Computed values

Task: estimate the PET-OMAD-S (machine-learned potential) result for a neutral In self-interstitial in InAs (P42/mnm, no. 136) (In-rich environment, 32 atoms per supercell).
Answer: E_f 1.1 eV

Q: What does PBEsol+D3(BJ) give for a sheet of H4Al2Si2O9 (P1, no. 1) (1-layer slab) (remark: doubtful)?
A: The ionization potential is 8.1 eV.

Task: estimate the DFT (r2SCAN) result for a sheet of Td-WTe2 (1-layer slab).
Answer: density of states within about 0.2 eV of the Fermi energy 0.132 states/eV per atom

Q: What does DD-RSH-CAM give for Te replacing I (site 4 of 4) in FeCsI4 (P21/c, no. 14) (1 out of 16) (remark: not the ground state)?
A: The calculated largest Eg near the Fermi energy is 2.262 eV, the calculated HOMO-LUMO gap is 2.262 eV, the net spin magnetisation per cell is 19 Bohr magnetons and the maximum local spin moment is 4.285 Bohr magnetons.

Q: What does PBEsol+DMFT give for FeNiB (Pnma)?
A: The largest long-lived d-shell local moment in the paramagnetic state is 1.661 Bohr magnetons and the maximum short-time (τ = 0) d-shell moment is 2.261 Bohr magnetons.

Q: What does hybrid DFT (HSE06) give for the (101) Cu5AgPt4 surface (P4/mmm, no. 123) (t_film = 5.4 Å)?
A: The calculated bandgap energy is 0.0 eV.

Task: estimate the optPBE-vdW result for a neutral B self-interstitial in AlGa2B3As6 (Cm, no. 8) (periodic cell with 48 atoms) (remark: doubtful: the moment doesn't fit the electron count, so bands are partly filled on this k-mesh).
Answer: calculated HOMO-LUMO gap 0.000 eV

Task: estimate the hybrid DFT (HSE06) result for the (001) MnTiO4 surface (P2/c, no. 13) (t_film = 9.7 Å) (remark: not the ground state).
Answer: E_surf 1.3 J m-2

Q: What does DFT-PBEsol give for vanadium replacing Pb in PbCaF6 (Fm-3m, no. 225) (1 out of 4) (remark: doubtful: the moment doesn't fit the electron count, so bands are partly filled on this k-mesh)?
A: The net spin magnetisation per cell is 0.896 Bohr magnetons and the maximum local spin moment is 0.844 Bohr magnetons.

Task: estimate the hybrid DFT (HSE06) result for BiLa2O5 (C2, no. 5).
Answer: lattice parameter along the a axis 5.667 angstrom, b 17.00 angstrom and cell parameter along the c axis 5.590 angstrom

Q: What does r²SCAN+rVV10 give for Co8NbZr3 (R3m, no. 160)?
A: The density of states within about 0.4 eV of the Fermi energy is 1.218 states/eV per atom.

Q: What does hybrid DFT (HSE06) give for S replacing P in CdGeP2 chalcopyrite (1 out of 16)?
A: The calculated largest Eg near the Fermi energy is 1.220 eV and the calculated HOMO-LUMO gap is 0.000 eV.
As measured, undoped CdGeP2 (I-42d) has a band gap of 1.8 eV.

Q: What does DFT (r2SCAN) give for YZn2Sn2 (Cmcm) (remark: doubtful: it includes the strain energy of another functional's geometry)?
A: The formation enthalpy is -0.4 eV per atom.

Task: estimate the DFT (LDA) result for Mo substituting for Ir in B2 IrAl (Pm-3m) (25% Mo).
Answer: density of states within about 0.4 eV of the Fermi energy 0.609 states/eV per atom

Task: estimate the DFT (r2SCAN) result for ZnInAl10 (C2/m).
Answer: mean nearest-neighbour (NN) distance of zinc for a coordination number of 12 2.858 angstrom and mean nearest-neighbour (NN) distance of indium for a coordination number of 12 2.911 angstrom

Task: estimate the hybrid DFT (HSE06) result for Sr replacing Nb in beta-Nb2C (P-31m, no. 162) (1 out of 18).
Answer: energy of substitution 5.5 eV